Simulation summary

| compound | system | method | remark | O 1s BE shift (initial state only) vs. mean O BE of the defect-free film [eV] | defect-induced initial-state shift in the O 1s binding energy of the same atom [eV] |
|---|---|---|---|---|---|
| low-density amorphous InGaZnO4 (5.53 g/cm³) | O atom (bonded to 2 Ga and 1 Zn; to 1 In, 2 Ga and 1 Zn without the defect; 2.00 Å from the defect) at interstitial H (charge +1; as a hydroxyl; nearest metals In at 2.6 Å, In at 2.6 Å, In at 2.7 Å, Ga at 2.8 Å and Ga at 2.8 Å) | r2SCAN meta-GGA | not checked against measurements; a learned potential made the glass; includes a lasting rearrangement of the glass; without the cell's charged background, about 0.2 eV higher per unit of positive charge; with the core hole its sign may differ | 0.58 | -0.42 |